[WC] monoclinic Zr3Ti3MoN7 (Cm, #8) (remark: doubtful: it includes the strain energy of another functional's geometry): ΔEf = -1.7 eV per atom
[SevenNet-l3i5 (machine-learned potential)] orthorhombic InAlPAs (Pmm2, #25): ΔEf = -0.4 eV per atom
[PBE+U] triclinic La3V5SiO14 (P1, #1): ΔEf = -3.1 eV per atom
[PBEsol] trigonal ordered InP0.5Sb0.5 (P3m1, #156): ΔEf = -0.1 eV per atom
[PET-MAD-S 1.6 (machine-learned potential)] tetragonal K2PdF4 (potassium tetrafluoropalladate(II)) (P4/mmm, #123): ΔEf = -2.4 eV per atom
[LDA] NbSnS2Se2, two-dimensional (2D) nanosheet: ΔEf = -0.6 eV per atom
[LAK] monoclinic ZrSe2 (zirconium diselenide) (P2_1/c, #14) (remark: doubtful: it includes the strain energy of another functional's geometry): ΔEf = -1.4 eV per atom
[PBEsol] rhombohedral ordered GaP0.5Sb0.5 (R3m, #160): ΔEf = -0.2 eV per atom
[PET-MAD-S 1.6 (machine-learned potential)] rhombohedral Hf2Nb3N5 (R-3m, #166): ΔEf = -1.5 eV per atom
[LDA] tetragonal Ag2Cu2PI (P4mm, #99): ΔEf = 0.0 eV per atom
[MACE-MPA-0 (machine-learned potential)] TiCo2Ag (P4/mmm): ΔEf = 0.0 eV per atom
[PBEsol] KNaNb2O6 (R3): ΔEf = -2.6 eV per atom